First-principles data

cubic BaSnO3 in Pm-3m was studied in DFT (r2SCAN), where its minimum Sn–O interatomic distance equals 2.07 angstrom and its minimum Ba–O interatomic distance equals 2.92 angstrom. Within r2SCAN+rVV10, HfI₄ in C2/c, No. 15 is found to have a mean Bader basin volume V_Bader of Hf of 14.3 Å3 and a mean Bader basin volume V_Bader of I of 46.8 Å3. NbVMo₂ in Fm-3m, No. 225 was studied in DFT (r2SCAN), where its imaginary part of the dielectric constant due to interband transitions at 3 eV equals 20 and its imaginary part of the dielectric constant due to interband transitions at 5 eV equals 16. Within DFT (r2SCAN), Tl₃V₅O₁₄ in P31m, No. 157 is found to have a C11 of 139 GPa, a C12 of 74.9 GPa, a C13 of 25.5 GPa, a C33 of 26.1 GPa, a C44 of 16.0 GPa and a C15 of 0.7 GPa. Within DFT (r2SCAN), Y₂Zn₁₆Ga in R3m, No. 160 is found to have a C11 of 176 GPa, a C12 of 56.6 GPa, a C13 of 48.0 GPa, a C33 of 196 GPa, a C44 of 65.8 GPa and a C14 of -0.6 GPa. RbK₂Pb₂F₇ in C2/m, No. 12 was studied in r2SCAN shifted to the HSE06 gap + spin-orbit coupling, where its refractive index in the long-wavelength limit equals 1.60, its clamped-ion dielectric permittivity ε(∞) equals 2.55, its optical constant n at 589 nm equals 1.62, its static electronic birefringence equals 0.014, its Δn at 589 nm equals 0.017 and its reciprocal dispersive power equals 29. C₉H₁₇CoN₆ in P-1, No. 2 was studied in r2SCAN+rVV10 shifted to the HSE06 gap, where its refractive index in the long-wavelength limit equals 1.64, its clamped-ion dielectric permittivity ε(∞) equals 2.69, its optical constant n at 589 nm equals 1.66, its static electronic birefringence equals 0.093, its Δn at 589 nm equals 0.096 and its reciprocal dispersive power equals 52. Within r2SCAN+U+rVV10, WSCl4 in P-1 is found to have a ΔE(VB1–VB2) of 0.00 eV. Within DFT (r2SCAN), BaPr₂FeS₅ in I4/mcm, No. 140 is found to have a bulk elastic modulus of 65 GPa. Tl₂SeO₄ in Pnma, No. 62 was studied in DFT (r2SCAN), where its rigidity modulus equals 7.3 GPa, its E equals 19.9 GPa, its Poisson ratio equals 0.36, its calculated density equals 6.92 g/cm³, its bulk modulus (K) equals 23.6 GPa and its universal anisotropy index A^U equals 0.57. Experiment gives it a density of 6.875 g/cm³ (orthorhombic, 298 K). Within DFT (r2SCAN), ordered LaNiSb₀.₅P₀.₅ in P-6m2, No. 187 is found to have a Re εr at 633 nm wavelength of 5.3 and an ε2 at 633 nm of 18. Mg₆Rh₅ in Immm, No. 71 was studied in DFT (r2SCAN), where its CIELAB lightness equals 81, its CIELAB a* (+ red, − green) equals -1, its CIELAB b* equals 7 and its chroma in the CIE L*a*b* colour space equals 7.